Crystal, Space group, Case, Method, Nuclear quadrupole coupling constant (NQCC) of gallium-69 [MHz], Site spin magnetisation (Voronoi-cell integration) [electrons]
wurtzite GaN, P63mc, "Tc on Ga's site, charge +1, spin 1/2, about Cs symmetry, nucleus: Ga with 4 N at 1.94 to 1.97 Å, 3.28 Å from the atom with the most spin, mean of 2 alike", PBEsol on HSE06 geometries, 7.18, 0.003